First-principles data

## Fr<sub>2</sub>CuCl<sub>5</sub> [P4/mmm], biaxial ε<sub>∥</sub> = -0.75%, (001) plane
PBEsol results
remark: doubtful: the k-mesh, or the interpolation on it, may be too coarse
magnetic moment: 0.09 μB/atom

## MnAu<sub>6</sub>Ag<sub>2</sub> [C2/m]
HSE06 results
magnetic moment: 0.51 μB/atom

## FeNiCu2 [I-4m2]
PBEsol+SOC results
magnetic moment: 0.85 μB/atom

## FeCo<sub>2</sub>B [Pnma], biaxial ε<sub>∥</sub> = -0.5%, (100) plane
r2SCAN results
magnetic moment: 1.34 μB/atom

## SrCr<sub>4</sub>Se<sub>8</sub> [R-3m], FM ordering
MN15-L results
magnetic moment: 0.77 μB/atom

## CsRb<sub>2</sub>MnO<sub>4</sub> [I-42m], at a pressure of 1.5 GPa
PBEsol results
magnetic moment: 0.25 μB/atom

## FeB-type manganese monoboride, biaxial ε<sub>∥</sub> = +1.5%, (010) plane
PBEsol+SOC results
magnetic moment: 0.95 μB/atom
measured: unstrained MnB (Pnma): saturation moment per atom 0.96 μB (extrapolated to 0 K)

## Cu<sub>2</sub>GaFeO<sub>4</sub> [P-6m2]
PBEsol+SOC results
magnetic moment: 0.52 μB/atom

## CrFCl<sub>2</sub> [Immm]
LDA+U results
magnetic moment: 0.75 μB/atom

## CsCl-type uranium arsenide
HSE06 results
magnetic moment: 1.48 μB/atom

## Mn<sub>7</sub>NiN<sub>2</sub> [P4/mmm]
PBEsol results
remark: doubtful
magnetic moment: 0.61 μB/atom

## Rh<sub>4</sub>Fe [R-3m]
PBEsol+SOC results
magnetic moment: 0.52 μB/atom